Calculated properties

formula  case  method  remark  E_b,H (positive if bound) w.r.t. interstitial H 1.8 Å into amorphous Si3N4 at E_F = E_V(GaN) [eV]
an N dangling bond (backed by two Si and one Ga) with added H near the interface of Si3N4 on the polar faces of GaN  1.3 Å into the amorphous Si3N4 from interface 1, the Ga face, (0001), of GaN against Si3N4  r2SCAN meta-GGA  one site in one model; a lower structure may be missing; a form with H as a separate proton is probably lower; not checked against measurements  -1.07